compound; space group; functional; polycrystalline transverse sound velocity [km s⁻¹]; Θ_D (elastic) [K]
Al3As2Sb; I-4m2; AM05; 3.015; 341.2